Q: What does PET-OMat-S (machine-learned potential) give for orthorhombic Co<sub>3</sub>IrGa<sub>4</sub> (#47)?
A: The ΔH<sub>f</sub> is -0.28 eV per atom.

Task: estimate the HISS result for the (10-10) surface plane of rhombohedral LiInSe<sub>2</sub> (lithium indium diselenide) (#166) (t<sub>film</sub> = 11.2 Å).
Answer: work function φ 5.63 eV

Task: estimate the optPBE-vdW result for tetragonal Ca<sub>2</sub>MgPt<sub>7</sub>P<sub>3</sub> (#119).
Answer: density of electronic states g(E) within roughly 0.4 eV on either side of the Fermi level 0.338 states/eV per atom

Task: estimate the HSE06 hybrid DFT result for monoclinic InHBr (#12).
Answer: computed largest gap near E<sub>F</sub> 2.541 eV and computed E<sub>LUMO</sub> − E<sub>HOMO</sub> 2.541 eV